According to PBEsol, a neutral Zn vacancy in Pt6ZnSb [Fm-3m] (32-atom cell, from the pure elements) (remark: doubtful) has an E_f of 2.15 eV. At the r²SCAN level, Sn_Al (site 1 of 3) in Al₃Cu₄Zn [Pmma, no. 51] (1 in 12) shows a unit-cell edge length a of 8.504 Å, a lattice constant b of 5.506 Å, a cell parameter along the c axis of 4.484 Å, an average distance from the dopant site to its 12 nearest neighbors of 2.732 Å and a relative variation of the volume per atom of 2.480 %. According to PBEsol, InGa3AlP3As2 [C222] (remark: doubtful: it relaxed to a cell whose proportions differ from the given one's by over 8%) has an electron effective mass of 0.08 m_0. According to LAK, neutral Heᵢ in AuInSn [F4̄3m, no. 216] (24-atom cell) (remark: doubtful) has a D(E) averaged from about 0.4 eV below to about 0.4 eV above EF of 0.262 states/eV per atom. At the PBEsol+DMFT level, Au₃Ni₄ [I4/mmm, no. 139] shows a highest long-lived on-site d-electron moment in the paramagnetic (PM) phase of 0.393 μ_B, a maximum instantaneous local moment of a d shell of 1.026 μ_B and a quasiparticle mass renormalisation of 2.595. At the r²SCAN level, the (100) La₄Se₃Sn surface [I4/mmm, no. 139] (15.4 Å film) shows a vacuum work function of 2.75 eV. At the r²SCAN level, the (100) Au₆ScZr₂ surface [C2/m, no. 12] (4.3 Å film) shows a vacuum work function of 3.56 eV. At the BEEF-vdW level, ScGaN2 [C2/m] shows a calculated smallest valence-to-conduction band gap at the same k-point of 1.498 eV. According to rVV10, NbSe₂ [Cmcm, no. 63] has a unit-cell edge length a of 3.507 Å, a lattice constant b of 6.066 Å, a cell parameter along the c axis of 13.00 Å, a theoretical density of 6.022 g/cc, an average nearest-neighbor distance ⟨dNN⟩ of 2.638 Å and an avg. distance from Nb to its 6 NNs of 2.640 Å. When NbSe2 (hexagonal, P63/mmc) is measured, the density is 6.3 g/cm³ (298 K). At the r²SCAN level, B₃RhW₃ [Cmcm, no. 63] shows a unit-cell edge length a of 3.194 Å, a lattice constant b of 8.633 Å and a cell parameter along the c axis of 11.08 Å. At the PBEsol level, Al_Si (4-fold site) in GeSi₃Sr₂Zn₄ [P4̄m2, no. 115] (1 in 12) (remark: doubtful) shows a D(E) averaged from about 0.4 eV below to about 0.4 eV above EF of 0.193 states/eV per atom. At the PBEsol level, the (100) surface of CaCuPtGe2 [I-4m2] (6.3 Å film) shows a γ_surf of 1.12 J/m2. At the r2SCAN+D3(BJ) level, a 2D slab of ClHgTe [P1̄, no. 2] (3 layers) shows an electron effective mass of 0.21 m_0. At the LDA level, W_Mo in MoSiZr [Pnma, no. 62] (25% W) shows a D(E) averaged from about 0.4 eV below to about 0.4 eV above EF of 0.474 states/eV per atom. According to LDA, the (100) CaGeIr₂Si surface [P4/nmm, no. 129] (6.2 Å film) has a D(E) averaged from about 0.2 eV below to about 0.2 eV above EF of 0.521 states/eV per atom. At the rev-vdW-DF2 level, a sheet of MoSeTe [P63mc] (2 layers) (remark: doubtful) shows an IP of 5.73 eV.